Calculated properties

1. ZrGeO4 [Pmn21], +1.5% biaxial strain in the (100) plane: LDA average electron effective mass 0.39 m_e
2. Ag2MnGeSe4 [I-42m]: PBEsol (remark: not the ground state) magnetic moment 0.6 μ_B/atom
3. W4MoN5 [P-6m2], +2% uniaxial strain along [0001]: PBE calculated band gap 0.0 eV
4. YLuO$_{3}$ [#156]: PBEsol incompressibility 159 GPa
5. PtCoNi2 [R3m]: PET-OMat-S (machine-learned potential) E$_{form}$ 0.0 eV/atom
6. BiIn$_{2}$SbTe$_{4}$ [#12]: PBE calculated band gap 0.0 eV
7. PbSnSe$_{2}$ [#166], -3.6% biaxial strain in the (10-10) plane: PET-MAD-S 1.6 (machine-learned potential) V/N 28 Å^3/atom
8. Ni$_{2}$Ir$_{3}$Ag [#156]: PBE V/N 14 Å^3/atom